Calculated properties

HF-dosed fluorinated α-Al2O3(0001), 15.3 bridging F/nm² before dosing and 4.4 HF/nm² adsorbed, cell area 1.37 nm²; r2SCAN+rVV10 (remark: a rebuilt layer, which a real surface needn't reach; from a provisional projection); mean ICOHP of the intact back bonds to F before the modification (lifted surface Al bonded to 3 F of the added atoms) -5.74 eV; mean ICOHP of the intact back bonds to F after the modification (lifted surface Al bonded to 3 F of the added atoms) -5.12 eV
rearranged fluorinated m-ZrO2(-111) with surface F, after 3.0 O/nm² are each replaced by 2 F, cell area 1.33 nm²; r2SCAN+rVV10 (remark: a rebuilt layer, which a real surface needn't reach; from a provisional projection); mean ICOHP of the intact back bonds to F before the modification (lifted surface Zr bonded to 3 F of the added atoms) -3.48 eV; mean ICOHP of the intact back bonds to F after the modification (lifted surface Zr bonded to 3 F of the added atoms) -3.63 eV
fluorinated MgO(111) surface (13.1 bridging F/nm²) after substitution of 2.2 O/nm² with 2 F per O, cell area 0.92 nm²; r2SCAN+rVV10 (remark: a rebuilt layer, which a real surface needn't reach; from a provisional projection); mean ICOHP of the intact back bonds to F before the modification (lifted surface Mg bonded to 1 F of the added atoms) -1.32 eV; mean ICOHP of the intact back bonds to F after the modification (lifted surface Mg bonded to 1 F of the added atoms) -1.38 eV
rearranged fluorinated β-Ga2O3(010) surface (terminal and bridging F) at an adsorbed HF coverage of 5.8 nm⁻², cell area 1.37 nm²; r2SCAN+rVV10 (remark: a rebuilt layer, which a real surface needn't reach; from a provisional projection); mean ICOHP of the intact back bonds to F before the modification (lifted surface Ga bonded to 2 F of the added atoms) -4.04 eV; mean ICOHP of the intact back bonds to F after the modification (lifted surface Ga bonded to 2 F of the added atoms) -4.39 eV